formula & case & functional & remark & result \\
\hline
(100)-oriented Si slab with a 2×1 reconstruction and every dimer atom singly terminated by Cl & one impact of a neutral 15 eV Ar atom, incident along the normal, aimed at a point 0.1 Å from the highest atom, which is Cl, on a line that passes 0.10 Å from Cl 1.9 Å above the top and 0.67 Å from Si at the top, slab at 0 K, at the moment of the greatest force on the projectile & r²SCAN molecular dynamics & one trajectory, not a mean & projectile force F$_{proj}$ 23.0 eV/Å; projectile–nearest Cl distance 1.77 Å; depth of the incident particle beneath the highest host atom (negative when above) -3.46 Å; projectile KE 3.34 eV \\
clean (111) surface of platinum & one impact of a neutral 14.3 eV Xe atom, 45° off-normal incidence, aimed along a line 1.09 Å from one top-layer Pt atom and 1.00 Å from another, substrate temperature 0 K, at the instant of maximum force on the projectile & r²SCAN molecular dynamics & one trajectory, not a mean & projectile force F$_{proj}$ 25.1 eV/Å; projectile–nearest Pt distance 1.98 Å; depth of the incident particle beneath the highest host atom (negative when above) -1.76 Å; projectile KE 6.08 eV \\
rearranged form of amorphous SiO2 with F & one impact of a neutral 25 eV Cl atom, incident along the normal, on a line that passes 0.56 Å from F 1.4 Å below the top and 0.92 Å from Si 2.3 Å below the top, slab at 0 K, at the moment of the greatest force on the projectile & r²SCAN molecular dynamics & one trajectory, not a mean; a learned potential made the glass & projectile force F$_{proj}$ 25.0 eV/Å; projectile–nearest F distance 1.42 Å; projectile KE 11.83 eV \\
graphite(0001) surface & one impact of a neutral 5 eV Ar atom, 60° off-normal incidence, aimed along a line 1.62 Å from one top-layer C atom and 0.99 Å from another, substrate temperature 0 K, at the instant of maximum force on the projectile & r²SCAN molecular dynamics & one trajectory, not a mean & projectile force F$_{proj}$ 3.3 eV/Å; projectile–nearest C distance 2.45 Å; depth of the incident particle beneath the highest host atom (negative when above) -2.30 Å \\